{"compound": "C12H12Br2Cl2AuN2", "space_group": "P-1", "system": "+2.4% uniaxial strain along [100], other dimensions held", "method": "r²SCAN+D3(BJ)", "calculated band-gap energy [eV]": 0.00}
{"compound": "Hf₃Se₅Te", "space_group": "R3, no. 146", "method": "RPA@r²SCAN", "heat of formation [eV atom⁻¹]": -1.38}
{"compound": "MoRu₁₂", "space_group": "Im3̄, no. 204", "system": "(001)-plane biaxial strain: +1.5%", "method": "DFT-HSE06", "calculated band-gap energy [eV]": 0.00}
{"compound": "BaCu₄P₂", "space_group": "R3̄m, no. 166", "system": "-3% (0001) biaxial strain, out-of-plane dimension fixed", "method": "DFT-HSE06", "calculated band-gap energy [eV]": 0.00}
{"compound": "FrK₂Ag₃Sb₂", "space_group": "R3̄m, no. 166", "method": "DFT-r2SCAN", "heat of formation [eV atom⁻¹]": -0.43}
{"compound": "C₁₈H₁₆N₂O₄", "space_group": "P1̄, no. 2", "system": "P = 4.5 GPa", "method": "r²SCAN+D3(BJ)", "remark": "without LO-TO splitting", "highest optical phonon frequency at Γ [cm⁻¹]": 3265}
{"compound": "Sr₂RuAlO₆", "space_group": "Fm3̄m, no. 225", "system": "(001)-plane biaxial strain: +1%", "method": "DFT-HSE06", "remark": "not the ground state", "maximum local spin moment [μB]": 2.077, "strain-induced change in total energy [meV/atom]": 2.133, "average in-plane normal stress (+ tensile, − compressive) [GPa]": 3.218}
{"compound": "SnGeSeTe", "space_group": "R3m, no. 160", "system": "(101̄0)-plane biaxial strain: +2%", "method": "MACE-MPA-0 (machine-learned potential)", "strain-induced change in total energy [meV/atom]": 2.922, "average in-plane normal stress (+ tensile, − compressive) [GPa]": 0.808}
{"compound": "La₄RhAg₃", "space_group": "Pmm2, no. 25", "method": "DFT-r2SCAN", "remark": "without LO-TO splitting", "highest optical phonon frequency at Γ [cm⁻¹]": 135}
{"compound": "In₂BiSbO₈", "space_group": "Immm, no. 71", "method": "SCAN0", "calculated band-gap energy [eV]": 2.21}
{"compound": "Cu₄Sn", "space_group": "R3̄m, no. 166", "method": "DFT-r2SCAN", "density of electronic states g(E) within roughly 0.2 eV on either side of the Fermi level [states/eV per atom]": 0.273, "Hill shear modulus [GPa]": 22.86, "Young's modulus (Voigt–Reuss–Hill average) [GPa]": 64.02, "elastic tensor component C11 [GPa]": 123.2, "elastic tensor component C12 [GPa]": 90.11, "elastic tensor component C13 [GPa]": 97.79}
{"compound": "Cs₂In₂Bi₂S", "space_group": "I4/mmm, no. 139", "method": "DFT-r2SCAN", "volume [Å^3/atom]": 40.0}
{"compound": "Ta₂Nb₄As₃P₃", "space_group": "Cm, no. 8", "method": "WC", "remark": "doubtful: it includes the strain energy of another functional's geometry", "heat of formation [eV atom⁻¹]": -0.85}
{"compound": "LiNaAl2Se4", "space_group": "Pmm2", "method": "DFT-r2SCAN", "relative energy vs. I4̄2m ordering [meV/atom]": -1.685}
{"compound": "PbHgS₂", "space_group": "P4/mmm, no. 123", "method": "DFT-PBEsol", "volume [Å^3/atom]": 23.4}
{"compound": "Au₂AgCu₂Zn₂", "space_group": "C2/m, no. 12", "method": "PET-OMAD-S (machine-learned potential)", "remark": "without LO-TO splitting", "highest optical phonon frequency at Γ [cm⁻¹]": 215}
{"compound": "Al₄BPAs₄", "space_group": "Imm2, no. 44", "system": "fixed Ga₄BPAs₄ cell", "method": "GW (G0W0 from r²SCAN)", "calculated band-gap energy [eV]": 1.50}
{"compound": "ReCo₃", "space_group": "P6₃/mmc, no. 194", "method": "DFT-PBEsol", "elastic tensor component C33 [GPa]": 520.9, "elastic tensor component C44 [GPa]": 122.4, "maximum local spin moment [μB]": 0.180, "ν_VRH": 0.294, "polycrystalline longitudinal sound velocity [km/s]": 6.118, "polycrystalline transverse sound velocity [km/s]": 3.302}
{"compound": "Pd3AuSn6", "space_group": "R-3m", "method": "BLYP", "remark": "doubtful: it includes the strain energy of another functional's geometry", "heat of formation [eV atom⁻¹]": -0.21}
{"compound": "Sn2GeN", "space_group": "P63/mmc", "method": "MACE-MPA-0 (machine-learned potential)", "B0 [GPa]": 59}
{"compound": "AgLiWO₄", "space_group": "I4̄, no. 82", "system": "fixed NaLiWO₄ cell", "method": "GW (G0W0 from HSE06)", "calculated band-gap energy [eV]": 5.02}
{"compound": "TiAlMo₅", "space_group": "Fmm2, no. 42", "system": "P = 3 GPa", "method": "DFT-r2SCAN", "a-axis length [angstrom]": 3.166, "lattice constant b [angstrom]": 4.445, "length of lattice vector c [angstrom]": 30.59, "crystallographic density Dx [g/cm³]": 8.557, "avg. NN distance rNN [angstrom]": 2.687, "distance from molybdenum to the closest atom in its first coordination shell [angstrom]": 2.651}
{"compound": "ZrTiNi₂Si₂", "space_group": "P4̄m2, no. 115", "method": "N12", "hole effective mass (harmonic mean over directions) [mₑ]": 0.964, "Hill shear modulus [GPa]": 87.65, "Young's modulus (Voigt–Reuss–Hill average) [GPa]": 224.1, "elastic tensor component C11 [GPa]": 290.2, "elastic tensor component C12 [GPa]": 107.5}
{"compound": "WCo2Ni", "space_group": "P4/mmm", "method": "DFT-PBEsol", "remark": "without LO-TO splitting", "highest optical phonon frequency at Γ [cm⁻¹]": 258}
{"compound": "TaWMo₂S₈", "space_group": "Cm, no. 8", "system": "-3.6% (100) biaxial strain, out-of-plane dimension fixed", "method": "r²SCAN+D3(BJ)", "avg. NN distance rNN [angstrom]": 2.388, "distance from tantalum to the closest atom in its first coordination shell [angstrom]": 2.408, "maximum distance from Ta to its first-shell neighbors [angstrom]": 2.415}
{"compound": "Zr₄SnC₂Se", "space_group": "P6̄m2, no. 187", "system": "(0001)-plane biaxial strain: -0.75%", "method": "DFT-r2SCAN", "density of electronic states g(E) within roughly 0.2 eV on either side of the Fermi level [states/eV per atom]": 0.344, "strain-induced change in total energy [meV/atom]": 1.674, "average in-plane normal stress (+ tensile, − compressive) [GPa]": -2.077}
{"compound": "PO₂", "space_group": "I4₁/amd, no. 141", "method": "DFT-HSE06", "density of electronic states g(E) within roughly 0.2 eV on either side of the Fermi level [states/eV per atom]": 0.186}
{"compound": "BaRhO₆I", "space_group": "P312, no. 149", "system": "P = 15 GPa", "method": "DFT-HSE06", "length of lattice vector c [angstrom]": 5.376, "crystallographic density Dx [g/cm³]": 6.363, "distance from barium to the closest atom in its first coordination shell [angstrom]": 2.511, "maximum distance from Ba to its first-shell neighbors [angstrom]": 2.511, "relative volume change [%]": -11.07}
{"compound": "Ag2CuSiS2Se2", "space_group": "C2", "method": "PET-MAD-S 1.6 (machine-learned potential)", "volume [Å^3/atom]": 21.6}
{"compound": "La₃Hg₃Bi₄", "space_group": "I4̄3d, no. 220", "method": "DFT-r2SCAN", "crystallographic density Dx [g/cm³]": 10.02, "avg. NN distance rNN [angstrom]": 3.115, "a-axis length [angstrom]": 10.71, "average distance from the Hg site to its 8 nearest neighbors [angstrom]": 3.162}
{"compound": "Ag₂CdPbSSe₃", "space_group": "Amm2, no. 38", "method": "DFT-HSE06", "calculated band-gap energy [eV]": 0.00}
{"compound": "monoclinic benzene (C₆H₆)", "system": "P = 1.5 GPa", "method": "rVV10", "softest optical mode frequency at q = 0 (negative if unstable) [cm⁻¹]": 53.84}